Simulation summary

[RPBE//rev-vdW-DF2] reaction Rh(acac)(cod)(g) + 3/2 CH3CH(CH3)OH(g) → Rh(s) + 3/2 CH3C(CH3)O(g) + CH2CO(g) + 5 C2H4(g) + CO(g), acac: acetylacetonate, cod: 1,5-cyclooctadiene (remark: this method missed its lab check, putting depositions too far uphill): electronic reaction energy = 4.01 eV, reaction free energy with each gas at 1 bar (200 °C) = -1.73 eV, reaction free energy with each gas at 1 bar (300 °C) = -2.79 eV, reaction free energy with each gas at 1 bar (400 °C) = -3.85 eV
[one-shot HSE06 on r²SCAN+rVV10 orbitals and geometries] free-standing wurtzite (P6_3mc) AlN(11-20) slab with 10 cation layers, bare surfaces (remark: this method missed its lab check; the k-mesh can miss a band edge): ionisation energy (from the bulk band edge, mean of both faces) = 6.79 eV